Calculated properties

compound; case; functional; remark; ΔBE(Zn 2p) relative to the Zn mean in the defect-free film [eV]
amorphous-phase InGaZnO₄; "Zn atom (neighbours O at 2.04, 2.07, 2.08 and 2.11 Å; H at 1.71 Å; nearest metal Zn at 2.66 Å; 1.71 Å from the defect) at interstitial H (charge -1; as H on metal; nearest metals Zn at 1.7 Å, In at 1.9 Å, Zn at 2.4 Å, In at 3.1 Å and Ga at 3.5 Å)"; LAK ΔSCF on r2SCAN geometries; "not checked against measurements; a learned potential made the glass; usually not the lowest form at this charge; without the cell's charged background, about 0.2 eV higher per unit of positive charge"; -0.09